Task: estimate the r²SCAN+rVV10 result for the (010) BeGeN2 surface [Pna2_1, orthorhombic] (film 14.8 angstroms in thickness).
Answer: electron affinity 3.31 eV

Task: estimate the PBEsol result for the (001) TeSe surface [P2_12_12_1, orthorhombic] (film 5.6 angstroms in thickness).
Answer: electron affinity 3.61 eV

Q: What does PBEsol give for the (010) CdZnS2 surface [Cm, monoclinic] (film 7.9 angstroms in thickness)?
A: The electron affinity is 4.05 eV.

Task: estimate the HSE06 result for the (11-20) barium stannate surface [R-3, rhombohedral] (film 5.7 angstroms in thickness).
Answer: electron affinity 2.27 eV
Experiment gives BaSnO3 (Pm-3m) an electron affinity of 3.91 eV.

Q: What does HSE06 give for Te substituting for Se in a sheet of Th2S2SeH2 (1 in 4)?
A: The electron affinity is 4.04 eV.

Task: estimate the PBEsol result for the (001) erbium orthovanadate surface [I4_1/a, tetragonal] (film 11.0 angstroms in thickness) (remark: doubtful: the run may have ended in a false, metastable or unconverged electronic or spin state).
Answer: electron affinity 6.35 eV

Task: estimate the r2SCAN result for the (110) surface of Fr2RbLuF6 [Fm-3m] (13.6 Å film).
Answer: electron affinity 1.25 eV

Q: What does LDA give for the (11-20) surface of Al2WO6 [P-31m] (9.5 Å film)?
A: The electron affinity is 5.29 eV.

Q: What does BEEF-vdW give for the (110) In2BiO5 surface [C2/c, monoclinic] (film 10.0 angstroms in thickness) (remark: doubtful: the cells may differ in a second way, such as a distortion that only some of them made, so their differences needn't come from the stated change)?
A: The electron affinity is 5.70 eV.

Q: What does MVS give for the (11-20) surface of InAlAsSb [R3m] (10.8 Å film)?
A: The electron affinity is 4.14 eV.

Q: What does HSE06 give for the (11-20) GdZnPO surface [R-3m, rhombohedral] (film 7.8 angstroms in thickness)?
A: The electron affinity is 2.37 eV.

Task: estimate the LAK result for a free-standing 2D crystal of HfZrPtSe6 [Cm, monoclinic] (2-layer slab).
Answer: electron affinity 4.61 eV